When orthorhombic Sr2Sn (Pnma) is calculated with HSE06 with spin-orbit coupling, on the junction's k-mesh, the computed bandgap of the junction crystal including SOC is 0.57 eV. When tetragonal Rb5CuO2S (P4/mmm) is calculated with HSE06 with spin-orbit coupling, on the junction's k-mesh, the computed bandgap of the junction crystal including SOC is 2.33 eV. We ran HSE06 with spin-orbit coupling, on the junction's k-mesh on tetragonal silicon disulfide (I-42d) and found that its computed bandgap of the junction crystal including SOC is 4.20 eV. We ran HSE06 with spin-orbit coupling, on the junction's k-mesh on chalcopyrite MgSnAs2 (I-42d) and found that its computed bandgap of the junction crystal including SOC is 1.16 eV. When orthorhombic Mg2SnSiN4 (Pmn2_1) (plane: (1 0 0), donors: 10, acceptors: 10, bias: 0.6, permittivity: 11.3) is calculated with HSE06 with spin-orbit coupling, on the junction's k-mesh, the computed bandgap of the junction crystal including SOC is 3.06 eV. When cubic MgCd3S4 (P-43m) is calculated with HSE06 with spin-orbit coupling, on the junction's k-mesh, the computed bandgap of the junction crystal including SOC is 2.67 eV. We ran HSE06 with spin-orbit coupling, on the junction's k-mesh on orthorhombic Ca2SnGeN4 (Pmn2_1) and found that its computed bandgap of the junction crystal including SOC is 2.10 eV. We ran HSE06 with spin-orbit coupling, on the junction's k-mesh on inverse spinel zinc orthostannate (Imma) and found that its computed bandgap of the junction crystal including SOC is 2.82 eV. When triclinic Cs2SnO2 (P-1) is calculated with HSE06 with spin-orbit coupling, on the junction's k-mesh, the computed bandgap of the junction crystal including SOC is 2.30 eV. When tetragonal MgZnS2 (P-4m2) (donors: 5, acceptors: 5, bias: 0.3, share: 32) is calculated with HSE06's form (at 32% exact exchange) with spin-orbit coupling, on the junction's k-mesh, the computed bandgap of the junction crystal including SOC is 4.12 eV. When rhombohedral Ag3BiMg2O6 (R-3c) is calculated with HSE06 with spin-orbit coupling, on the junction's k-mesh, the computed bandgap of the junction crystal including SOC is 1.53 eV. We ran HSE06 with spin-orbit coupling, on the junction's k-mesh on wurtzite beryllium oxide and found that its computed bandgap of the junction crystal including SOC is 9.57 eV.